Calculated properties

1. Pd_2 cluster on α-cristobalite SiO₂(101) with 4.9 single silanols per nm², lowest-energy isomer identified, without surface reaction: r2SCAN+rVV10 (remark: this method missed its lab check; this method wrongly makes the bulk metal magnetic) energy per atom relative to the bulk metal 2.72 eV